Computed values

compound	space group	method	remark	result
Ba3CuN2O	P4/mmm	DFT (PBEsol)	-	density of states N(E) averaged over approximately EF ± 0.2 eV 0.473 states/eV per atom; polycrystalline shear modulus in the Voigt-Reuss-Hill approximation 28.36 GPa; aggregate Young's modulus Y (VRH) 74.90 GPa; elastic stiffness coefficient c11 106.0 GPa; elastic stiffness coefficient c12 43.58 GPa; elastic stiffness coefficient c13 45.70 GPa
ordered CsBa0.5Sr0.5Cl3	P4/m	DFT-LDA	doubtful	directionally averaged hole effective mass (harmonic mean) 2.553 m₀